Simulation summary

* AlGa3Sb4 (space group P-43m, No. 215), gallium interstitial, under the most favorable growth conditions for the defect: r2SCAN+rVV10 with HSE06 band edges (remark: further charges may be stable) formation energy with the Fermi level at midgap 2.04 eV